First-principles data

According to harmonic transition-state theory on optB88-vdW//rev-vdW-DF2, the reaction MoO2(acac)2* → MoO2(CH3C(O)CHC(CH2)O)(acac)* + H* on Mo(321) precovered with 16.2 B per nm² (1.67 nm² cell, acac: acetylacetonate) (remark: the same calculation in rev-vdW-DF2 missed its lab check on clean surfaces' barriers; may be too fast, as any rise to the separated fragments isn't counted) has a log10 of the forward rate constant in s⁻¹ (200 °C) of 4.2, a log10 of the forward rate constant in s⁻¹ (300 °C) of 5.5, a log10 of the forward rate constant in s⁻¹ (400 °C) of 6.4 and a log10 of the reaction probability per collision from the gas (300 °C) of 0.0.
According to LAK on r2SCAN geometries, an O atom (bonded to 1 In and 2 Ga; 3.80 Å from the defect) at an O vacancy holding one H (charge +1; as H on metal; the missing O was bonded to 1 In, 1 Ga and 1 Zn; nearest metals Ga at 1.9 Å, In at 2.1 Å, Zn at 2.2 Å, Ga at 3.5 Å and Zn at 3.6 Å) in amorphous indium gallium zinc oxide with an atomic ratio of In:Ga:Zn = 1:4:1 (remark: such values missed their lab check; a learned potential made the glass) has a quadrupole coupling C_Q of ¹⁷O of 4.35 MHz.
At the r2SCAN+rVV10 level, a loss peak (mostly the O-H stretch of hydrogen-bonded OH bonded to Si; the higher in wavenumber of 2 such) in the infrared difference spectrum (after less before, reacting groups only, field normal to the surface, 20 cm-1 line width) of the step In-O-H* + HfCl4 → In-O-HfCl3* + HCl (earlier: InMe3 binds at O-H and loses Me as CH4, then H2O replaces the grafted group's Me with OH, releasing CH4 (twice)) on OH-terminated α-cristobalite SiO2(101) with 4.9 single Si-OH groups per nm² (cell area 1.6 nm²) (remark: such values missed their lab check in r2SCAN+rVV10; the product may have lower forms) shows a harmonic wavenumber of 3399 cm-1.
According to HSE06-D3(BJ)//r2SCAN+rVV10, the reaction CH3Cl(g) → CH3* + Cl* (dissociative adsorption; CH3 goes to the C atom and Cl to the Si atom) at two bonded surface atoms (bare Si and bare C) on (11-20)-oriented 4H-SiC with an otherwise H-saturated surface (1.07 nm² supercell) (remark: its k-points omit Γ, so the gap may be too wide) has a calculated gap of the thin slab with its surface states (before the step) of 2.69 eV, a highest occupied level of the slab (before the step, relative to vacuum) of -5.43 eV, a lowest unoccupied level of the slab (before the step, relative to vacuum) of -2.74 eV and a calculated gap of the thin slab with its surface states (with the products adsorbed) of 4.54 eV.
At the r2SCAN+rVV10 level, a surface Al atom (bonded to F and 3 N; 1.7 Å below the adsorbate-free surface's top heavy atom) beside intact adsorbed AlMe2Cl on (0001) surface of AlN with three fluorine atoms for every four outermost aluminum atoms (θ = 1.00 nm⁻²) (remark: the slab has an unscreened polarization field; at best metastable, as a reacted form is lower; a bond of the surface opens) shows a bond length Al-F of 1.66 Å, a shortest bond length Al-N of 1.90 Å and a longest bond length Al-N of 1.92 Å.
At the r²SCAN level, Cl at the coincidence interface of Cu(111) with W(110) (one solute atom per 1.11 nm², matched at 10:8 surface cells, rotated by 5.3°, W strained by -0.3% and -2.3%) (remark: this method missed its lab check; an idealized interface, with no sites tried inside the W; the conductor would break within itself first) shows a Rice-Wang change in the work of separation per solute atom (negative if embrittling) (solute on the W fracture surface) of -4.29 eV and a change in the work of separation per area (solute on the W fracture surface) of -0.62 J/m².
According to optB88-vdW//rev-vdW-DF2, the reaction CH3NH2* → CH2NH2* + H* on Si-terminated Mo5Si3(110) (remark: not checked against measurements) has a reaction energy (each species adsorbed separately) of -0.15 eV.
At the harmonic transition-state theory on RPBE//rev-vdW-DF2 level, the reaction Ru(CH2CHCH2)2(cod)* → Ru(CH2CHCH2)(CH2CHCH)(cod)* + H* on Ru(0001) precovered with 7.5 O per nm² (1.59 nm² cell, cod: 1,5-cyclooctadiene) (remark: may be too fast, as any rise to the separated fragments isn't counted; the reactant is unbound in this method, so this means little) shows a log10 of the forward rate constant in s⁻¹ (200 °C) of 5.7, a log10 of the forward rate constant in s⁻¹ (300 °C) of 6.9 and a log10 of the forward rate constant in s⁻¹ (400 °C) of 7.8.
According to HSE, an adatom of Ti on free-standing monolayer WSe2 (2H) under 2% biaxial compression has a most stable charge with Fermi level in mid gap of 1 e, a highest stable charge of 1 e and a lowest stable charge of 0.00 e.
According to r²SCAN, an added Ru atom in a-GeO2 (defect charge +1, ensemble average over cells) (remark: a learned potential made the glass) has a Bader charge of Ru (at the start of migration) of 1.27 e, a net spin moment (at the start of migration) of 1 μB, a distance from Ru to its nearest atom (at the start of migration) of 1.96 Å and a strain energy of the glass (at the start of migration) of 4.86 eV.
At the rev-vdW-DF2 level, solid Ce(dmap)4 (crystal of discrete molecules, P6122, 6 f.u. per primitive cell) shows a density of 1.391 g/cm³, a lattice constant a of 9.896 Å and a lattice constant c of 46.333 Å.
According to DD-r2SCAN, Bi on Si's site next to interstitial Si in diamond cubic Si (Fd-3m) (net spin 1 μB at charge +2 and 0 μB at charge +1, in a metastable form at charge +1) (remark: one charge is never the lowest (negative U); it has rearranged away from the named sites; the pair isn't bound at some charges; such values missed their lab check) has an emission width at 0 K (electron capture at charge +2) of 0.11 eV.
According to harmonic transition-state theory on RPBE//rev-vdW-DF2, the reaction Rh(EtCp)(cod)* → Rh(EtCp)* + cod* on Rh(111) precovered with 1.3 (EtCp) per nm² (1.57 nm² cell, cod: 1,5-cyclooctadiene) (remark: DFT didn't follow the whole path; may be too fast, as any rise to the separated fragments isn't counted; the reactant is unbound in this method, so this means little) has a log10 of the forward rate constant in s⁻¹ (200 °C) of -7.3, a log10 of the forward rate constant in s⁻¹ (300 °C) of -3.6 and a log10 of the forward rate constant in s⁻¹ (400 °C) of -1.1.
At the r2SCAN on r2SCAN+rVV10 geometries level, a surface In atom (bonded to 3 P, and to As of the adsorbate; 0.5 Å below the adsorbate-free surface's top heavy atom) beside intact adsorbed AsH3 on bare, unpassivated (110) InP (θ = 0.68 nm⁻²) shows a Bader charge of In (ground state) of 0.88 e and a Bader charge of In (with the core hole, counting its charge) of 1.01 e.
At the r2SCAN+rVV10 level, the reaction N-Zr(C5H5)(NMe2)2* + N2H4 → N-Zr(C5H5)(NMe2)(NHNH2)* + HNMe2 (co-reactant's ligand exchange; following N-H* + ZrCp(NMe2)3 → N-Zr(C5H5)(NMe2)2* + HNMe2; the grafted Zr is bonded to one NH of the surface) on β-phase Si3N4(0001) at coverages of 6.0 NH2 nm⁻² and 6.0 NH nm⁻² (1.50 nm² supercell) shows a Hirshfeld charge of the reacting H atom (at the transition state) of 0.04 e, a highest occupied level of the slab (after the step, with any gaseous product gone, relative to vacuum) of -4.27 eV, a lowest unoccupied level of the slab (after the step, with any gaseous product gone, relative to vacuum) of -1.04 eV and a change in the cell's outward dipole (after the step, with any gaseous product gone, from the surface before the step) of 0.06 e Å.
According to ωB97X-D3(BJ), the protolytic elimination of H2 from GeH4 + HBr to form GeH3Br in the gas phase has a Ge-H distance (reacting bond in the first reactant) of 1.53 Å, a Ge-H Mayer bond order (reacting bond in the first reactant) of 0.96, a Hirshfeld charge on the Ge in the first reactant of 0.24 e, a H-Br distance (reacting bond in the second reactant) of 1.42 Å and a H-Br Mayer bond order (reacting bond in the second reactant) of 0.99.